Calculated properties

Compound & System & Functional & Result \\
\hline
cubic ZnS & +1% uniaxial strain along [110], other dimensions held & PBE+D3(BJ) & strain energy 0.737 meV/atom; σ (uniaxial, tension positive) 1.298 GPa \\
FeSi-type RuSi & -2.25% biaxial strain in the (001) plane & DFT (PBE) & strain energy 12.76 meV/atom; average in-plane stress (σ_xx + σ_yy)/2 (tensile > 0) -6.843 GPa \\